SrSb2F12 (P-1, No. 2)
functional: r²SCAN+rVV10
Sb 5s electron count per atom (filled states): 0.6
occupied Sb 5s band centre relative to the VBM: -6.70 eV
Sb 5p electron count per atom (filled states): 0.8
occupied Sb 5p band centre relative to the VBM: -3.56 eV
F 2p electron count per atom (filled states): 5.6
occupied F 2p band centre relative to the VBM: -1.49 eV

Rb2Ce2MgS6 (C2/m, No. 12)
functional: r²SCAN+rVV10
Rb 4p electron count per atom (filled states): 6.0
occupied Rb 4p band centre relative to the VBM: -9.72 eV
Ce 5d electron count per atom (filled states): 2.1
Ce 4f electron count per atom (filled states): 1.0
occupied Ce 4f band centre relative to the VBM: -0.36 eV
S 3p electron count per atom (filled states): 4.8

CsK2ReO4 (I-4)
functional: r2SCAN meta-GGA
Cs 5p electron count per atom (filled states): 5.9
occupied Cs 5p band centre relative to the VBM: -7.99 eV
K 3p electron count per atom (filled states): 6.0
occupied K 3p band centre relative to the VBM: -13.64 eV
Re 5d electron count per atom (filled states): 4.3
occupied Re 5d band centre relative to the VBM: -4.11 eV

ErPS4 (I4_1/acd, No. 142)
functional: r2SCAN meta-GGA
Er 5d electron count per atom (filled states): 1.7
P 3p electron count per atom (filled states): 2.8
S 3p electron count per atom (filled states): 4.6
occupied S 3p band centre relative to the VBM: -2.37 eV

Ca2La6CoRu (Fm-3m, No. 225)
functional: r2SCAN meta-GGA
La 5d electron count per atom (filled states): 2.3
occupied La 5d band center relative to the Fermi level: -1.45 eV
La 4f electron count per atom (filled states): 0.2
occupied La 4f band center relative to the Fermi level: -1.43 eV
Co 3d electron count per atom (filled states): 7.9
occupied Co 3d band center relative to the Fermi level: -1.96 eV

Ba3Bi2O (Pbam, No. 55)
functional: r²SCAN+rVV10
Ba 5p electron count per atom (filled states): 5.9
occupied Ba 5p band centre relative to the VBM: -13.40 eV
Bi 6s electron count per atom (filled states): 1.8
occupied Bi 6s band centre relative to the VBM: -10.20 eV
Bi 6p electron count per atom (filled states): 4.3
occupied Bi 6p band centre relative to the VBM: -1.60 eV

Eu3VO6 (Cmc2_1, No. 36)
functional: r2SCAN meta-GGA
Eu 5d electron count per atom (filled states): 1.0
occupied Eu 5d band center relative to the Fermi level: -4.76 eV
Eu 4f electron count per atom (filled states): 6.6
occupied Eu 4f band center relative to the Fermi level: -0.58 eV
V 3d electron count per atom (filled states): 3.0
occupied V 3d band center relative to the Fermi level: -6.28 eV

Na2Ni3O5 (P-1, No. 2)
functional: r²SCAN+U
Ni 3d electron count per atom (filled states): 8.1
occupied Ni 3d band centre relative to the VBM: -3.17 eV
O 2p electron count per atom (filled states): 5.1
occupied O 2p band centre relative to the VBM: -3.07 eV

Gd2Zr2O7 (C2/m)
functional: r2SCAN meta-GGA
O 2p electron count per atom (filled states): 4.9
occupied O 2p band centre relative to the VBM: -1.55 eV

Mn3Fe2RhAs3 (Amm2, No. 38)
functional: r2SCAN meta-GGA
Mn 3d electron count per atom (filled states): 5.6
occupied Mn 3d band center relative to the Fermi level: -3.10 eV
Fe 3d electron count per atom (filled states): 7.0
occupied Fe 3d band center relative to the Fermi level: -2.18 eV
Rh 4d electron count per atom (filled states): 8.4
occupied Rh 4d band center relative to the Fermi level: -3.22 eV

Ge(SO4)2 (C2/c)
functional: r²SCAN+rVV10
Ge 4s electron count per atom (filled states): 0.7
occupied Ge 4s band centre relative to the VBM: -9.16 eV
Ge 4p electron count per atom (filled states): 1.0
occupied Ge 4p band centre relative to the VBM: -6.22 eV
S 3p electron count per atom (filled states): 1.3
occupied S 3p band centre relative to the VBM: -5.93 eV

Th(SeO3)(SeO4) (P2_1/c, No. 14)
functional: r2SCAN meta-GGA
O 2p electron count per atom (filled states): 4.8
occupied O 2p band centre relative to the VBM: -2.27 eV

La2GdSbO7 (Imma, No. 74)
functional: r2SCAN meta-GGA
La 5d electron count per atom (filled states): 1.1
occupied La 5d band centre relative to the VBM: -2.38 eV
La 4f electron count per atom (filled states): 0.2
occupied La 4f band centre relative to the VBM: -1.42 eV
Gd 5d electron count per atom (filled states): 1.2
occupied Gd 5d band centre relative to the VBM: -2.36 eV

Ni2Cu8Au (C2/m, No. 12)
functional: r2SCAN meta-GGA
Ni 3d electron count per atom (filled states): 9.0
occupied Ni 3d band center relative to the Fermi level: -1.44 eV
Cu 3d electron count per atom (filled states): 9.8
occupied Cu 3d band center relative to the Fermi level: -2.93 eV
Au 5d electron count per atom (filled states): 9.7
occupied Au 5d band center relative to the Fermi level: -5.29 eV

Y3Pd4Al7 (C2/m, No. 12)
functional: r2SCAN meta-GGA
Y 4d electron count per atom (filled states): 2.1
occupied Y 4d band center relative to the Fermi level: -2.38 eV
Pd 4d electron count per atom (filled states): 9.3
occupied Pd 4d band center relative to the Fermi level: -3.87 eV
Al 3p electron count per atom (filled states): 2.2
occupied Al 3p band center relative to the Fermi level: -3.07 eV

Ca2Ni3CuGa4 (P-4m2)
functional: r2SCAN meta-GGA
Ni 3d electron count per atom (filled states): 8.9
occupied Ni 3d band center relative to the Fermi level: -1.82 eV
Cu 3d electron count per atom (filled states): 9.7
occupied Cu 3d band center relative to the Fermi level: -3.49 eV
Ga 4s electron count per atom (filled states): 1.4
occupied Ga 4s band center relative to the Fermi level: -6.59 eV